First-principles data

(100) TiZrSi₂ surface (Pmn2₁, no. 31), 9.3 Å thick film / PET-OMat-S (machine-learned potential) / specific surface energy: 1.80 J/m2
Cr3TaCN3 (P3m1), (11-20) surface, 6.9 Å film / GGA-PBE (remark: doubtful: it includes the strain energy of another functional's geometry) / specific surface energy: 2.35 J/m2
(001) rock-salt PbS surface, 11.8 Å thick film / GGA-PBEsol / specific surface energy: 0.22 J/m2
(100) NbVO₄ surface (P4̄2₁m, no. 113), 4.7 Å thick film / GGA-PBEsol / specific surface energy: 1.10 J/m2
(100) CuZrSiP surface (P4/nmm, no. 129), 7.1 Å thick film / MACE-MPA-0 (machine-learned potential) / specific surface energy: 1.63 J/m2
(001) CoRuSi₂ surface (P2₁, no. 4), 13.7 Å thick film / DFT-LDA (remark: doubtful: it includes the strain energy of another functional's geometry) / specific surface energy: 2.35 J/m2
(110) TaC surface (F4̄3m, no. 216), 3.4 Å thick film / SevenNet-l3i5 (machine-learned potential) / specific surface energy: 2.03 J/m2 [measured: TaC (phase not stated): mean surface energy 1.29 J/m² (1373 K)]
CsNaCl2 (R-3m), (11-20) surface, 4.4 Å film / SCAN (remark: doubtful: it includes the strain energy of another functional's geometry) / specific surface energy: 0.15 J/m2
(001) NbHf₂N₃ surface (Immm, no. 71), 19.0 Å thick film / SevenNet-0 (machine-learned potential) / specific surface energy: 2.31 J/m2
(010) TaZrN₂ surface (C2/m, no. 12), 6.1 Å thick film / DFT-LDA (remark: doubtful: it includes the strain energy of another functional's geometry) / specific surface energy: 2.94 J/m2
(001) epsilon-FeSi surface (P2₁3, no. 198), 8.8 Å thick film / PET-MAD-S 1.6 (machine-learned potential) / specific surface energy: 2.68 J/m2
PdNiGe2 (Pmn21), (100) surface, 5.3 Å film / MACE-MPA-0 (machine-learned potential) / specific surface energy: 1.15 J/m2
(101) Pb₄SiGe surface (P4/mmm, no. 123), 12.4 Å thick film / PW91 (remark: doubtful: it includes the strain energy of another functional's geometry) / specific surface energy: 0.37 J/m2
(110) cubic ZnTe surface, 4.4 Å thick film / PET-MAD-S 1.6 (machine-learned potential) / specific surface energy: 0.30 J/m2 [measured: surface energy 0.56 J/m² ((110) face, fracture energy, fracture experiments)]
(100) Cu₂LaGe₂ surface (I4/mmm, no. 139), 8.4 Å thick film / GGA-PBE (remark: doubtful: it includes the strain energy of another functional's geometry) / specific surface energy: 1.24 J/m2
(001) Mn₂SiGe surface (P2₁, no. 4), 13.8 Å thick film / SevenNet-l3i5 (machine-learned potential) / specific surface energy: 1.65 J/m2